Computed values

1. tetragonal (P42/nmc) ZrO2 with Gd on 6.25% of the cation sites, Ge on 3.12% of the cation sites and compensating vacancies on 1.56% of the O sites, stress-free, one quasi-random Zr29Gd2GeO63 cell: DFT-HSE06 (remark: not checked against measurements) shortest lattice parameter of the pseudocubic cell 5.100 Å, pseudocubic lattice parameter bpc, with apc ≤ bpc ≤ cpc 5.100 Å, longest pseudocubic lattice parameter 5.177 Å
2. antimony-doped Hf₀.₅Zr₀.₅O₂, antipolar orthorhombic phase (Pbca), 12.5% of cation sites doped, 3.12% of oxygen sites vacant as compensation, relaxed lattice parameters and positions (zero stress), one Hf₁₄Zr₁₄Sb₄O₆₂ SQS, no configurational averaging: r2SCAN+rVV10 (remark: not checked against measurements) shortest lattice parameter of the pseudocubic cell 5.063 Å, pseudocubic lattice parameter bpc, with apc ≤ bpc ≤ cpc 5.118 Å, longest pseudocubic lattice parameter 5.252 Å
3. calcium-doped ZrO₂, antipolar orthorhombic phase (Pbca), 3.12% of cation sites doped, 1.56% of oxygen sites vacant as compensation, -2% biaxial strain relative to the polar phase's (111) plane, lowest-energy orientation for this phase, one Zr₃₁CaO₆₃ SQS cell: r2SCAN+rVV10 (remark: not checked against measurements) shortest lattice parameter of the pseudocubic cell 5.010 Å, pseudocubic lattice parameter bpc, with apc ≤ bpc ≤ cpc 5.072 Å, longest pseudocubic lattice parameter 5.229 Å
4. strontium-doped Hf₀.₇₅Zr₀.₂₅O₂, monoclinic P21/c polymorph, 3.12% cation-site substitution, 1.56% of O sites vacant as compensation, relaxed lattice parameters and positions (zero stress), one Hf₂₃Zr₈SrO₆₃ SQS, no configurational averaging: DFT-PBEsol (remark: not checked against measurements) shortest lattice parameter of the pseudocubic cell 5.119 Å, pseudocubic lattice parameter bpc, with apc ≤ bpc ≤ cpc 5.196 Å, longest pseudocubic lattice parameter 5.293 Å
5. antipolar orthorhombic HfO₂ (space group Pbca) in which gadolinium substitutes for 3.12% of the cations and fluorine for 1.56% of the anions, relaxed lattice parameters and positions (zero stress), one Hf₃₁GdO₆₃F SQS, no configurational averaging: DFT-r2SCAN (remark: not checked against measurements) shortest lattice parameter of the pseudocubic cell 5.020 Å, pseudocubic lattice parameter bpc, with apc ≤ bpc ≤ cpc 5.078 Å, longest pseudocubic lattice parameter 5.240 Å
6. tetragonal (P42/nmc) Hf0.5Zr0.5O2 with Ce on 6.25% of the cation sites, clamped to the polar phase's (111) plane at -1% biaxial strain, in its own lowest orientation, one quasi-random Hf15Zr15Ce2O64 cell: DFT (LDA) (remark: not checked against measurements) shortest lattice parameter of the pseudocubic cell 5.026 Å, pseudocubic lattice parameter bpc, with apc ≤ bpc ≤ cpc 5.034 Å, longest pseudocubic lattice parameter 5.125 Å
7. ytterbium-doped Hf₀.₅Zr₀.₅O₂, monoclinic P21/c polymorph, 12.5% cation-site substitution, 3.12% of O sites vacant as compensation, relaxed lattice parameters and positions (zero stress), one Hf₁₄Zr₁₄Yb₄O₆₂ SQS, no configurational averaging: DFT-PBEsol (remark: not checked against measurements) shortest lattice parameter of the pseudocubic cell 5.165 Å, pseudocubic lattice parameter bpc, with apc ≤ bpc ≤ cpc 5.196 Å, longest pseudocubic lattice parameter 5.318 Å
8. tetragonal P42/nmc HfO₂ with Ba substituting 3.12% of the cation sites and charge-compensating vacancies on 1.56% of the O sites, +1% biaxial strain relative to the polar phase's (001) plane, lowest-energy orientation for this phase, one Hf₃₁BaO₆₃ SQS cell: DFT-PBEsol (remark: not checked against measurements; the tetragonal cell is distorted, and is tetragonal only on average) shortest lattice parameter of the pseudocubic cell 5.070 Å, pseudocubic lattice parameter bpc, with apc ≤ bpc ≤ cpc 5.071 Å, longest pseudocubic lattice parameter 5.301 Å
9. neodymium-doped ZrO₂, antipolar orthorhombic phase (Pbca), 12.5% of cation sites doped, 3.12% of oxygen sites vacant as compensation, relaxed lattice parameters and positions (zero stress), one Zr₂₈Nd₄O₆₂ SQS, no configurational averaging: r2SCAN+rVV10 (remark: not checked against measurements) shortest lattice parameter of the pseudocubic cell 5.121 Å, pseudocubic lattice parameter bpc, with apc ≤ bpc ≤ cpc 5.172 Å, longest pseudocubic lattice parameter 5.256 Å
10. non-polar orthorhombic (Pbcn) HfO2 with Ti on 6.25% of the cation sites, clamped to the polar phase's (111) plane at +1% biaxial strain, in its own lowest orientation, one quasi-random Hf30Ti2O64 cell: DFT-r2SCAN (remark: not checked against measurements) shortest lattice parameter of the pseudocubic cell 4.973 Å, pseudocubic lattice parameter bpc, with apc ≤ bpc ≤ cpc 5.151 Å, longest pseudocubic lattice parameter 5.523 Å
11. Ce-doped antipolar orthorhombic Pbca HfO₂ with 25% of the cation sites occupied by Ce, relaxed lattice parameters and positions (zero stress), one Hf₂₄Ce₈O₆₄ SQS, no configurational averaging: DFT-PBEsol shortest lattice parameter of the pseudocubic cell 5.121 Å, pseudocubic lattice parameter bpc, with apc ≤ bpc ≤ cpc 5.153 Å, longest pseudocubic lattice parameter 5.287 Å
12. Sc+Nb co-substituted Hf₀.₅Zr₀.₅O₂ with the tetragonal P42/nmc structure (cation-site fractions: 12.5% Sc, 12.5% Nb), relaxed lattice parameters and positions (zero stress), one Hf₁₂Zr₁₂Sc₄Nb₄O₆₄ SQS, no configurational averaging: r2SCAN+rVV10 (remark: not checked against measurements) shortest lattice parameter of the pseudocubic cell 5.047 Å, pseudocubic lattice parameter bpc, with apc ≤ bpc ≤ cpc 5.059 Å, longest pseudocubic lattice parameter 5.181 Å
13. gadolinium-doped ZrO₂, antipolar orthorhombic phase (Pbca), 18.8% of cation sites doped, 4.69% of oxygen sites vacant as compensation, relaxed lattice parameters and positions (zero stress), one Zr₂₆Gd₆O₆₁ SQS, no configurational averaging: DFT (LDA) (remark: not checked against measurements; the antipolar phase is strongly distorted; a more distorted form of the stress-free antipolar phase is lower) shortest lattice parameter of the pseudocubic cell 5.066 Å, pseudocubic lattice parameter bpc, with apc ≤ bpc ≤ cpc 5.115 Å, longest pseudocubic lattice parameter 5.202 Å
14. tetragonal P42/nmc HfO₂ with Sr substituting 6.25% of the cation sites and charge-compensating vacancies on 3.12% of the O sites, +2% biaxial strain relative to the polar phase's (111) plane, lowest-energy orientation for this phase, one Hf₃₀Sr₂O₆₂ SQS cell: DFT-PBEsol (remark: not checked against measurements; the tetragonal cell is distorted, and is tetragonal only on average) shortest lattice parameter of the pseudocubic cell 5.111 Å, pseudocubic lattice parameter bpc, with apc ≤ bpc ≤ cpc 5.112 Å, longest pseudocubic lattice parameter 5.213 Å
15. polar orthorhombic (Pca21) Hf0.5Zr0.5O2 with Y on 6.25% of the cation sites and compensating vacancies on 1.56% of the O sites, clamped to the polar phase's (001) plane at -2% biaxial strain, in its own lowest orientation, one quasi-random Hf15Zr15Y2O63 cell: DFT (LDA) (remark: not checked against measurements) shortest lattice parameter of the pseudocubic cell 4.912 Å, pseudocubic lattice parameter bpc, with apc ≤ bpc ≤ cpc 5.103 Å, longest pseudocubic lattice parameter 5.232 Å
16. tetragonal P42/nmc phase of Hf₀.₅Zr₀.₅O₂ with Mg on 3.12% of the cation sublattice, 1.56% of O sites vacant for charge compensation and a further 3.12% vacant without compensation, relaxed lattice parameters and positions (zero stress), one Zr₁₆Hf₁₅MgO₆₁ SQS, no configurational averaging: r2SCAN+rVV10 (remark: not checked against measurements; the tetragonal cell is distorted, and is tetragonal only on average) shortest lattice parameter of the pseudocubic cell 5.069 Å, pseudocubic lattice parameter bpc, with apc ≤ bpc ≤ cpc 5.080 Å, longest pseudocubic lattice parameter 5.154 Å
17. magnesium-doped Hf₀.₅Zr₀.₅O₂, monoclinic P21/c polymorph, 6.25% cation-site substitution, 3.12% of O sites vacant as compensation, 0% biaxial strain relative to the polar phase's (111) plane, lowest-energy orientation for this phase, one Hf₁₅Zr₁₅Mg₂O₆₂ SQS cell: r2SCAN+rVV10 (remark: not checked against measurements; the monoclinic phase is strongly distorted) shortest lattice parameter of the pseudocubic cell 5.078 Å, pseudocubic lattice parameter bpc, with apc ≤ bpc ≤ cpc 5.145 Å, longest pseudocubic lattice parameter 5.325 Å
18. polar Pca2₁ phase of Hf₀.₅Zr₀.₅O₂ with 6.25 cat.% Ti, -2% biaxial strain relative to the polar phase's (111) plane, lowest-energy orientation for this phase, one Hf₁₅Zr₁₅Ti₂O₆₄ SQS cell: DFT-PBEsol (remark: not checked against measurements) shortest lattice parameter of the pseudocubic cell 4.987 Å, pseudocubic lattice parameter bpc, with apc ≤ bpc ≤ cpc 5.001 Å, longest pseudocubic lattice parameter 5.185 Å
19. monoclinic (P21/c) ZrO₂ where Ga occupies 3.12% of the cation sites and F occupies 1.56% of the anion sites, relaxed lattice parameters and positions (zero stress), one Zr₃₁GaO₆₃F SQS, no configurational averaging: DFT-PBEsol (remark: not checked against measurements) shortest lattice parameter of the pseudocubic cell 5.128 Å, pseudocubic lattice parameter bpc, with apc ≤ bpc ≤ cpc 5.196 Å, longest pseudocubic lattice parameter 5.307 Å
20. monoclinic (P21/c) HfO2 with uncompensated vacancies on 1.56% of the O sites, clamped to the polar phase's (111) plane at +2% biaxial strain, in its own lowest orientation, Hf32O63 cell: DFT-r2SCAN (remark: not checked against measurements) shortest lattice parameter of the pseudocubic cell 4.942 Å, pseudocubic lattice parameter bpc, with apc ≤ bpc ≤ cpc 5.106 Å, longest pseudocubic lattice parameter 5.310 Å
21. monoclinic (P21/c) HfO2 with Y on 12.5% of the cation sites and compensating vacancies on 3.12% of the O sites, with the dopants filling adjacent cation planes in turn, normal to the polar phase's c axis, stress-free, Hf28Y4O62 cell: DFT-PBEsol (remark: not checked against measurements) shortest lattice parameter of the pseudocubic cell 5.128 Å, pseudocubic lattice parameter bpc, with apc ≤ bpc ≤ cpc 5.189 Å, longest pseudocubic lattice parameter 5.283 Å
22. monoclinic (P21/c) Hf0.5Zr0.5O2 with Sr on 3.12% of the cation sites and compensating vacancies on 1.56% of the O sites, clamped to the polar phase's (001) plane at +3% biaxial strain, in its own lowest orientation, one quasi-random Zr16Hf15SrO63 cell: r2SCAN+rVV10 (remark: not checked against measurements) shortest lattice parameter of the pseudocubic cell 5.109 Å, pseudocubic lattice parameter bpc, with apc ≤ bpc ≤ cpc 5.197 Å, longest pseudocubic lattice parameter 5.420 Å
23. gallium-doped ZrO₂, monoclinic P21/c polymorph, 6.25% cation-site substitution, 1.56% of O sites vacant as compensation, 0% biaxial strain relative to the polar phase's (001) plane, lowest-energy orientation for this phase, one Zr₃₀Ga₂O₆₃ SQS cell: DFT-PBEsol (remark: not checked against measurements) shortest lattice parameter of the pseudocubic cell 5.041 Å, pseudocubic lattice parameter bpc, with apc ≤ bpc ≤ cpc 5.247 Å, longest pseudocubic lattice parameter 5.291 Å
24. monoclinic (P21/c) ZrO2 with Ba on 3.12% of the cation sites and compensating vacancies on 1.56% of the O sites, clamped to the polar phase's (001) plane at +2% biaxial strain, in its own lowest orientation, one quasi-random Zr31BaO63 cell: DFT-r2SCAN (remark: not checked against measurements) shortest lattice parameter of the pseudocubic cell 5.176 Å, pseudocubic lattice parameter bpc, with apc ≤ bpc ≤ cpc 5.182 Å, longest pseudocubic lattice parameter 5.414 Å